Calculated properties

HSE06 run on oxygen vacancy near the interface between nitrided SiO2 and the polar faces of 4H-SiC, nitrided SiO2/4H-SiC(0001) interface 1 (Si face), 0.9 Å into the a-SiO2, site coordinated by 2 Si (remark: one site in one model; a metastable level; this method missed its lab check) finished: optical transition level for charge +2 → +1 above E_V of 4H-SiC = 1.77 eV, Franck-Condon relaxation energy in charge state +1 after the vertical transition from +2 = 1.31 eV, mass-weighted atomic displacement on charge capture or emission, ΔQ (+2/+1) = 4.6 amu^½ Å